Computed values

MoPt (space group Amm2) by r²SCAN => color coordinate L* 83, a* (CIELAB colour) 0.00, CIELAB b* (+ yellow, − blue) -1, C* value in CIELAB color space 1
Cs3Sc3NpS8 (cesium scandium neptunium sulfide) (space group R-3m, rhombohedral) by r2SCAN+rVV10 => volume per atom 27.5 A^3/atom